Na$_2$ZnO$_2$ (#14) / r2SCAN meta-GGA / Fröhlich coupling constant α for electrons 1.77 / stabilisation energy of the electron polaron 99 meV / m*$_{pol}$ (electron) 0.46 mₑ / Fröhlich electron-phonon coupling parameter for holes 4.85 / polaronic binding energy of a hole 284 meV / mean LO phonon frequency ω$_{LO}$ 54 meV
Nb3S5 (P1) / HSE06 with spin–orbit coupling / undoped electrical conductivity normalised by relaxation time τ (third principal axis, 300 K) 1.9 ×10¹⁸ per Ω m s / undoped electrical conductivity normalised by relaxation time τ (third principal axis, 600 K) 3.4 ×10¹⁸ per Ω m s / undoped electrical conductivity normalised by relaxation time τ (third principal axis, 900 K) 5.2 ×10¹⁸ per Ω m s
MgSO4 (Pnma), holes / HSE06 with spin–orbit coupling / Seebeck coefficient α for a doping density of 1e+18/cm³ at 600 K 764 uV/K / Seebeck coefficient α for a doping density of 1e+19/cm³ at 600 K 566 uV/K / Seebeck coefficient α for a doping density of 1e+20/cm³ at 600 K 368 uV/K / Seebeck coefficient α for a doping density of 1e+21/cm³ at 600 K 174 uV/K
Rb$_4$MgCdPb$_2$ (#12) / r2SCAN meta-GGA / phonon contribution to the Helmholtz free energy (T = 50 K) 10 meV/atom / phonon contribution to the Helmholtz free energy (T = 100 K) -2 meV/atom / phonon contribution to the Helmholtz free energy (T = 200 K) -43 meV/atom / phonon contribution to the Helmholtz free energy (T = 298 K) -95 meV/atom / phonon contribution to the Helmholtz free energy (T = 600 K) -301 meV/atom / phonon contribution to the Helmholtz free energy (T = 1000 K) -635 meV/atom
Li2CoSnS4 (Pc) / r2SCAN meta-GGA / magnetic moment 0.00 μB/atom
YbCdPb (P-62m) / r2SCAN meta-GGA / TCR at room temperature 0.34 % per K / ρ(77 K) 17 μΩ·cm / current-weighted average electron MFP ⟨ℓ⟩ at room temperature 10 nm / Drude relaxation time at room temperature 22 fs / electronic contribution to the thermal conductivity at room temperature (Wiedemann–Franz law) 10 W/(m K) / free-carrier plasma frequency 1.7 eV
SrSe$_2$F$_{10}$ (#15) / r2SCAN+rVV10 / phonon contribution to the Helmholtz free energy (T = 50 K) 52 meV/atom / phonon contribution to the Helmholtz free energy (T = 100 K) 49 meV/atom / phonon contribution to the Helmholtz free energy (T = 200 K) 36 meV/atom / phonon contribution to the Helmholtz free energy (T = 298 K) 13 meV/atom / phonon contribution to the Helmholtz free energy (T = 600 K) -93 meV/atom / phonon contribution to the Helmholtz free energy (T = 1000 K) -292 meV/atom
CuGaAlO4 (P4122), at 300 K / r2SCAN meta-GGA / frequency ω at which the normalized cumulative κ$_L$ reaches 50% 71 cm⁻¹ / frequency ω at which the normalized cumulative κ$_L$ reaches 90% 131 cm⁻¹
hexagonal Al3NdNi2 (P6/mmm, #191) / r2SCAN meta-GGA (remark: without LO-TO splitting) / highest optical phonon frequency at Γ 453 cm⁻¹
WCoP$_2$ (#194) / r2SCAN meta-GGA / free-carrier plasma frequency 4.5 eV / root mean square electron velocity on the Fermi surface 0.46 ×10⁶ m/s / spin-summed Fermi-level DOS 0.48 per eV per atom / EPC constant λ 0.45 / transport electron-phonon coupling constant 0.50 / energy below which phonons contribute 50% of the transport coupling constant λ$_{tr}$ 19 meV
BaAg$_4$Te$_3$ (#123) / r2SCAN+rVV10 / average vibrational frequency of the silver atoms 66 cm⁻¹ / average vibrational frequency of the barium atoms 65 cm⁻¹ / average vibrational frequency of the tellurium atoms 93 cm⁻¹
BTe (#166), electrons / r2SCAN with spin–orbit coupling / peak relaxation-time-normalized power factor at room temperature 39 ×10¹⁰ W/(m K² s) / peak relaxation-time-normalized power factor at 600 K 91 ×10¹⁰ W/(m K² s) / peak relaxation-time-normalized power factor at 900 K 150 ×10¹⁰ W/(m K² s)
Al$_7$BN$_8$ (#8) / r2SCAN meta-GGA / second-order elastic constant C$_{11}$ 415 GPa / second-order elastic constant C$_{12}$ 110 GPa / second-order elastic constant C$_{13}$ 114 GPa / second-order elastic constant C$_{22}$ 422 GPa / second-order elastic constant C$_{23}$ 141 GPa / second-order elastic constant C$_{33}$ 429 GPa
anti-Ruddlesden-Popper Ca$_4$Sb$_2$O (#139) / HSE06 hybrid DFT / electronic dielectric constant 7.41 / refraction index 2.72 / Δn 0.084 / normal-incidence reflectivity from ε$_∞$ 0.214 / electronic polarizability 28.7 Å³ per formula unit
Nb3SBr7 (P3m1) / r2SCAN+rVV10 / V/N 25.2 Å3/atom
Nb$_3$P$_6$TeO$_{24}$ (#146) / r2SCAN meta-GGA (remark: has imaginary modes; may be too low, without LO-TO splitting) / highest phonon frequency ω$_{max}$ 1202 cm⁻¹